antifluorite Li2Te in Fm-3m, #225, at 0.5 GPa by B3LYP => calculated smallest direct gap 4.583 eV
L12 MnZn3 in Pm-3m by DFT (r2SCAN) (remark: not the ground state; doubtful) => arithmetic mean of the Voigt and Reuss shear moduli 44.02 GPa, aggregate Young's modulus Y (VRH) 113.8 GPa, second-order elastic constant C11 121.5 GPa, second-order elastic constant C12 76.04 GPa, second-order elastic constant C44 68.44 GPa, Poisson's ratio (Voigt–Reuss–Hill average) 0.292
rhombohedral intermetallic Pt2Ga3Sn in R3m, #160 by optB88-vdW => V/N 20.1 Å³/atom
tetragonal lithium iron phosphide LiFeP in P4/nmm, #129 by DFT (r2SCAN) => mean density of states in a window of roughly ±0.2 eV centred on E_F 0.483 states/eV per atom
hexagonal gadolinium manganese gallium sulfide Gd3MnGaS7 in P6_3, #173 by PBE+U => cell length a 9.805 Å, cell length c 6.173 Å; vs experiment: a = 9.7, c = 6.07 Å
trigonal MoSSe in P3m1, #156 by PBE0@PBE => calculated smallest direct gap 2.084 eV
cubic perovskite BaMoO3, +2% biaxial strain in the (110) plane by MACE-MPA-0 (machine-learned potential) => V/N 14.6 Å³/atom
orthorhombic lutetium gallium antimonide LuGaSb in Imma, #74 by MACE-MPA-0 (machine-learned potential) (remark: doubtful: it relaxed to a cell whose proportions differ from the given one's by over 8%) => B_0 45 GPa
orthorhombic intermetallic Au3Pd in Pmmn, #59 by DFT (PBE) => mean density of states in a window of roughly ±0.2 eV centred on E_F 0.296 states/eV per atom
molybdenum selenide MoSe2, 2D slab, -1% biaxial strain in its plane by DFT (PBEsol) => E_vac − E_CBM 3.77 eV
YbMg2Sb2 in P-3m1, -1.5% biaxial strain in the (0001) plane by PET-OMat-S (machine-learned potential) (remark: doubtful: it relaxed to a cell whose proportions differ from the given one's by over 8%) => lowest zone-centre optic mode frequency (negative when imaginary) 86.00 cm⁻¹
orthorhombic Y3BiO4Se2 in Amm2, #38, +1% biaxial strain in the (010) plane by DFT-LDA (remark: doubtful: the k-points may have missed a band edge, or a crossing of bands) => direction-averaged hole mass m_h (harmonic mean) 0.671 mₑ
TiSi in Cmmm by rSCAN => mean density of states in a window of roughly ±0.2 eV centred on E_F 0.522 states/eV per atom
orthorhombic barium strontium zirconium oxide BaSrZr2O6 in Pmm2, #25, +1.5% uniaxial strain along [001] by PBEsol0 => calculated band gap 5.58 eV
orthorhombic barium titanium oxide BaTiO3 in Amm2, #38, at 2.5 GPa by DFT (PBEsol) => lowest zone-centre optic mode frequency (negative when imaginary) -64.57 cm⁻¹, mean high-frequency relative permittivity 6.306, mean long-wavelength refractive index 2.511; vs experiment: BaTiO3 (P4mm) at ambient pressure: electronic permittivity 5.4; BaTiO3 (orthorhombic, Amm2) at ambient pressure: refractive index 2.395 (at 589 nm, least principal value)
tetragonal cobalt nickel silicide CoNi2Si6 in I4/mmm, #139, +2% uniaxial strain along [100] by GFN1-xTB (tight binding) => V/N 14.5 Å³/atom
cubic MoOS in F-43m, #216, +3.6% shear strain between [001] and [110] by DFT (PBE) => highest spin moment of any atom 1.765 μ_B, strain energy 0.645 meV atom⁻¹, shear stress 0.388 GPa
rhombohedral HfZr3C3N in R3m, #160, +1.6% biaxial strain in the (0001) plane by PET-OMAD-S (machine-learned potential) => strain energy 8.470 meV atom⁻¹, mean in-plane stress (negative in compression) 6.809 GPa
ZrTiN2 in R-3m by WC => mean density of states in a window of roughly ±0.2 eV centred on E_F 0.402 states/eV per atom
ZrNb2CN2 in P-3m1 by MACE-MPA-0 (machine-learned potential) (remark: without LO-TO splitting) => highest-frequency Γ mode without LO–TO splitting 493 cm⁻¹
rhombohedral Cd2SeTe in R3m, #160 by CHGNet 0.3.0 (machine-learned potential) (remark: without LO-TO splitting) => highest-frequency Γ mode without LO–TO splitting 127 cm⁻¹
rhombohedral cesium gold antimonide Cs5AuSb2 in R-3m, #166 by MACE-MPA-0 (machine-learned potential) => lowest zone-centre optic mode frequency (negative when imaginary) 23.12 cm⁻¹
rhombohedral Nb2CN in R-3m, #166, -0.8% uniaxial strain along [0001] by DFT (PBE) => mean density of states in a window of roughly ±0.2 eV centred on E_F 0.311 states/eV per atom, mean Fermi speed 7.199 10⁵ m/s, strain energy 0.877 meV atom⁻¹, uniaxial normal stress (compression negative) -3.175 GPa
monoclinic tantalum oxide Ta5O12 in C2, #5 by DFT (PBE) => mean density of states in a window of roughly ±0.4 eV centred on E_F 0.262 states/eV per atom
orthorhombic cesium gold lithium chloride CsAuLiCl3 in Ama2, #40 by PET-MAD-S 1.6 (machine-learned potential) (remark: without LO-TO splitting) => highest-frequency Γ mode without LO–TO splitting 463 cm⁻¹
monoclinic GaAl3AsSb3 in Cm, #8, +1% biaxial strain in the (100) plane by PET-OMAD-S (machine-learned potential) => V/N 27.8 Å³/atom
cubic barium osmium gallium oxide Ba2OsGaO6 in Fm-3m, #225 by hybrid DFT (HSE06) (remark: not the ground state) => magnetization M 0.30 μB/atom
rhombohedral aluminum indium gallium sulfide AlInGa2S6 in R3, #146, +5.4% shear strain between [0001] and [1-100] by DFT (PBEsol) => average distance from each atom to its closest neighbor 2.383 Å, shortest Ga–X distance (X in the first shell) 2.351 Å, maximum first-shell bond length around gallium 2.732 Å
Bi2InGaO6 in P-6m2, at 1.5 GPa by DFT (PBE) => CBM effective mass 0.39 mₑ
orthorhombic intermetallic Hf4Zr3Mn in Pmm2, #25, +2.25% shear strain between [001] and [010] by DFT (PBE) => average distance from each atom to its closest neighbor 3.007 Å, shortest Hf–X distance (X in the first shell) 2.920 Å, maximum first-shell bond length around hafnium 3.246 Å
cubic intermetallic Li2InPb in Fm-3m, #225 by DFT (PBEsol) => calculated band gap 0.00 eV
Zr2Nb3C2N3 in Cm, +4.5% uniaxial strain along [100], other dimensions held by DFT (PBEsol) => average distance from each atom to its closest neighbor 2.220 Å, shortest C–X distance (X in the first shell) 2.170 Å, maximum first-shell bond length around carbon 2.313 Å